DFT results

According to rVV10, TaTe2 (R-3m) has an elastic stiffness c33 of 47.17 GPa, an elastic stiffness c44 of 11.77 GPa and a VRH Poisson's ratio of 0.254.

At the r2SCAN level, LiCd2GaSe4 (I-4) shows an elastic stiffness c33 of 58.88 GPa, an elastic stiffness c44 of 23.35 GPa, a VRH Poisson's ratio of 0.328, a vL (polycrystal) of 3.733 km/s, a transverse wave speed cT in a polycrystalline solid of 1.888 km/s and an elastic Debye temperature θD of 213.2 K.

At the PBEsol level, CoGa3 (P42/mnm) shows an elastic stiffness c33 of 158.8 GPa, an elastic stiffness c44 of 82.67 GPa, a VRH Poisson's ratio of 0.238, a vL (polycrystal) of 5.384 km/s, a transverse wave speed cT in a polycrystalline solid of 3.158 km/s and an elastic Debye temperature θD of 421.5 K.

According to r2SCAN, Hf3Ru4Al (R-3m) has an elastic stiffness c33 of 335.0 GPa, an elastic stiffness c44 of 113.7 GPa, a VRH Poisson's ratio of 0.292, a vL (polycrystal) of 5.273 km/s, a transverse wave speed cT in a polycrystalline solid of 2.860 km/s and an elastic Debye temperature θD of 377.1 K.

According to rVV10, NbF4 (I4/mmm) has an elastic stiffness c33 of 37.20 GPa, an elastic stiffness c44 of 19.15 GPa and a VRH Poisson's ratio of 0.205.

At the PBEsol level, Ru3Mo3Ni2 (P4mm) shows an elastic stiffness c33 of 411.6 GPa, an elastic stiffness c44 of 163.0 GPa, a VRH Poisson's ratio of 0.297, a vL (polycrystal) of 6.428 km/s, a transverse wave speed cT in a polycrystalline solid of 3.456 km/s and an elastic Debye temperature θD of 484.1 K.

According to HSE06, K2MgCoH6 (P-3m1) has an elastic stiffness c33 of 110.8 GPa, an elastic stiffness c44 of 10.79 GPa, a VRH Poisson's ratio of 0.209, a vL (polycrystal) of 4.619 km/s, a transverse wave speed cT in a polycrystalline solid of 2.801 km/s and an elastic Debye temperature θD of 380.0 K.

At the r2SCAN level, Zr2Te (P63/mmc) shows an elastic stiffness c33 of 216.1 GPa, an elastic stiffness c44 of 71.15 GPa, a VRH Poisson's ratio of 0.261, a vL (polycrystal) of 4.921 km/s, a transverse wave speed cT in a polycrystalline solid of 2.799 km/s and an elastic Debye temperature θD of 318.6 K.

According to HSE06, InGaAl5As7 (R3m) has an elastic stiffness c33 of 145.9 GPa, an elastic stiffness c44 of 36.97 GPa, a VRH Poisson's ratio of 0.256, an empirically predicted hardness HV of 6.350 GPa, a vL (polycrystal) of 5.509 km/s and a transverse wave speed cT in a polycrystalline solid of 3.155 km/s.

According to rVV10, CSe2 (P42/mnm) has an elastic stiffness c33 of 10.89 GPa, an elastic stiffness c44 of 3.19 GPa and a VRH Poisson's ratio of 0.380.

According to PBEsol, Li3NbO4 (I-42m) has an elastic stiffness c33 of 84.03 GPa, an elastic stiffness c44 of 46.72 GPa, a VRH Poisson's ratio of 0.285, a vL (polycrystal) of 5.664 km/s, a transverse wave speed cT in a polycrystalline solid of 3.107 km/s and an elastic Debye temperature θD of 459.4 K.

According to GFN1-xTB (tight binding), Ge9Sn (I-4) has an elastic stiffness c33 of 104.2 GPa, an elastic stiffness c44 of 38.67 GPa, a VRH Poisson's ratio of 0.299, an empirically predicted hardness HV of 4.927 GPa, a vL (polycrystal) of 4.701 km/s and a transverse wave speed cT in a polycrystalline solid of 2.519 km/s.

At the WC level, Na3InCl6 (R-3) shows an elastic stiffness c33 of 35.33 GPa, an elastic stiffness c44 of 10.88 GPa, a VRH Poisson's ratio of 0.297, a vL (polycrystal) of 3.633 km/s, a transverse wave speed cT in a polycrystalline solid of 1.952 km/s and an elastic Debye temperature θD of 219.2 K.

At the PBEsol level, CaLaFe4Si4 (P4/mmm) (at the lattice parameters of CaLaFe4Ge4) shows an elastic stiffness c33 of 87.79 GPa, an elastic stiffness c44 of 64.37 GPa, a VRH Poisson's ratio of 0.175, a vL (polycrystal) of 5.425 km/s, a transverse wave speed cT in a polycrystalline solid of 3.406 km/s and an elastic Debye temperature θD of 439.8 K.

At the HSE06 level, Sr2IrGe (R3m) shows an elastic stiffness c33 of 28.36 GPa, an elastic stiffness c44 of 2.29 GPa and a VRH Poisson's ratio of 0.332.

At the PBEsol level, CaNbB4 (P6/mmm) shows an elastic stiffness c33 of 363.9 GPa, an elastic stiffness c44 of 168.5 GPa, a VRH Poisson's ratio of 0.132, a vL (polycrystal) of 9.717 km/s, a transverse wave speed cT in a polycrystalline solid of 6.327 km/s and an elastic Debye temperature θD of 950.3 K.

At the r2SCAN level, CaIr2In7 (I4/mmm) shows an elastic stiffness c33 of 99.36 GPa, an elastic stiffness c44 of 31.04 GPa, a VRH Poisson's ratio of 0.321, a vL (polycrystal) of 3.633 km/s, a transverse wave speed cT in a polycrystalline solid of 1.865 km/s and an elastic Debye temperature θD of 219.3 K.

At the HSE06 level, Rb2CaSe2O8 (R-3m) (at the lattice parameters of Rb2PbSe2O8) shows an elastic stiffness c33 of 45.31 GPa, an elastic stiffness c44 of 12.47 GPa, a VRH Poisson's ratio of 0.282, a vL (polycrystal) of 3.518 km/s, a transverse wave speed cT in a polycrystalline solid of 1.938 km/s and an elastic Debye temperature θD of 251.2 K.

At the optPBE-vdW level, B4P2AsSb (P3m1) shows an elastic stiffness c33 of 357.9 GPa, an elastic stiffness c44 of 97.91 GPa, a VRH Poisson's ratio of 0.143, an empirically predicted hardness HV of 18.09 GPa, a vL (polycrystal) of 8.046 km/s and a transverse wave speed cT in a polycrystalline solid of 5.193 km/s.

According to PBEsol, Nb2V2C3N (R-3m) has an elastic stiffness c33 of 541.5 GPa, an elastic stiffness c44 of 209.3 GPa, a VRH Poisson's ratio of 0.246, a vL (polycrystal) of 8.972 km/s, a transverse wave speed cT in a polycrystalline solid of 5.204 km/s and an elastic Debye temperature θD of 803.6 K.

According to PBEsol, Cu2GaInO4 (P-3m1) has an elastic stiffness c33 of 413.9 GPa, an elastic stiffness c44 of 22.60 GPa, a VRH Poisson's ratio of 0.364, a vL (polycrystal) of 5.666 km/s, a transverse wave speed cT in a polycrystalline solid of 2.623 km/s and an elastic Debye temperature θD of 381.0 K.

At the r2SCAN level, In3AlNSb3 (P3m1) shows an elastic stiffness c33 of 109.0 GPa, an elastic stiffness c44 of 19.55 GPa, a VRH Poisson's ratio of 0.374, an empirically predicted hardness HV of 2.185 GPa, a vL (polycrystal) of 3.625 km/s and a transverse wave speed cT in a polycrystalline solid of 1.626 km/s.

According to PBEsol, ZrPt5Ag2 (I4/mmm) has an elastic stiffness c33 of 262.8 GPa, an elastic stiffness c44 of 91.46 GPa, a VRH Poisson's ratio of 0.337, a vL (polycrystal) of 4.308 km/s, a transverse wave speed cT in a polycrystalline solid of 2.137 km/s and an elastic Debye temperature θD of 284.0 K.

At the PBEsol level, ZrVCu2Sn4 (P4mm) (at the lattice parameters of ZrVCu2Ge4) shows an elastic stiffness c33 of 317.7 GPa, an elastic stiffness c44 of 112.8 GPa, a VRH Poisson's ratio of 0.332, a vL (polycrystal) of 6.242 km/s, a transverse wave speed cT in a polycrystalline solid of 3.131 km/s and an elastic Debye temperature θD of 424.8 K.

At the PBEsol level, Nb2NiAl3 (R-3m) shows an elastic stiffness c33 of 317.5 GPa, an elastic stiffness c44 of 110.3 GPa, a VRH Poisson's ratio of 0.227, a vL (polycrystal) of 7.194 km/s, a transverse wave speed cT in a polycrystalline solid of 4.277 km/s and an elastic Debye temperature θD of 576.5 K.

At the HSE06 level, La2RhNiB2N2 (P-4m2) shows an elastic stiffness c33 of 301.7 GPa, an elastic stiffness c44 of 74.06 GPa, a VRH Poisson's ratio of 0.292, a vL (polycrystal) of 6.052 km/s, a transverse wave speed cT in a polycrystalline solid of 3.279 km/s and an elastic Debye temperature θD of 459.5 K.

At the PBEsol level, Ta8Re (I4/mmm) shows an elastic stiffness c33 of 331.0 GPa, an elastic stiffness c44 of 76.48 GPa, a VRH Poisson's ratio of 0.346, a vL (polycrystal) of 4.327 km/s, a transverse wave speed cT in a polycrystalline solid of 2.102 km/s and an elastic Debye temperature θD of 272.3 K.

According to r2SCAN, BaRa2Ga3Si3H3 (R3) has an elastic stiffness c33 of 75.93 GPa, an elastic stiffness c44 of 41.65 GPa, a VRH Poisson's ratio of 0.189, a vL (polycrystal) of 4.280 km/s, a transverse wave speed cT in a polycrystalline solid of 2.650 km/s and an elastic Debye temperature θD of 312.1 K.

At the PBEsol level, Pt4NiHg (P4/mmm) shows an elastic stiffness c33 of 281.3 GPa, an elastic stiffness c44 of 58.58 GPa, a maximum local spin moment of 0.745 μB, a μ_orb of the most magnetic element of 0.013 μB, a VRH Poisson's ratio of 0.382 and a vL (polycrystal) of 4.039 km/s.

At the PBEsol level, Hf3B2 (P4/mbm) shows an elastic stiffness c33 of 260.3 GPa, an elastic stiffness c44 of 126.7 GPa, a VRH Poisson's ratio of 0.257, a vL (polycrystal) of 4.840 km/s, a transverse wave speed cT in a polycrystalline solid of 2.769 km/s and an elastic Debye temperature θD of 378.3 K.

According to r2SCAN, BaLa4Y4 (I4/mmm) has an elastic stiffness c33 of 37.08 GPa, an elastic stiffness c44 of 24.85 GPa, a VRH Poisson's ratio of 0.261, a vL (polycrystal) of 2.958 km/s, a transverse wave speed cT in a polycrystalline solid of 1.683 km/s and an elastic Debye temperature θD of 167.0 K.

At the HSE06 level, Pt2Sn5 (R-3m) shows an elastic stiffness c33 of 132.4 GPa, an elastic stiffness c44 of 33.36 GPa, a VRH Poisson's ratio of 0.333, a vL (polycrystal) of 3.674 km/s, a transverse wave speed cT in a polycrystalline solid of 1.839 km/s and an elastic Debye temperature θD of 214.1 K.